When AuRhO2 (#166) (strained +3.6% in shear between [1-100] and [0001]) is calculated with DFT-HSE06, the mean distance to the nearest neighbour is 2.043 Å, the shortest distance from Au to its first shell of neighbours is 2.058 Å and the longest distance from Au to its first shell of neighbours is 2.058 Å. We ran MACE-MPA-0 (machine-learned potential) on SC16 GaAs (Pa-3) (+2% uniaxial strain along [110]) and found that its energy relative to the unstrained cell is 2.170 meV/atom and its uniaxial stress, positive in tension is 1.581 GPa.